At the optB88-vdW level, TaSi (Cmmm) shows a volume of 16 Å³ per atom. According to PET-OMAD-S (machine-learned potential), TaW5Mo4 (P4/mmm) (+3% isotropic strain within the (001) plane) has a volume of 16 Å³ per atom.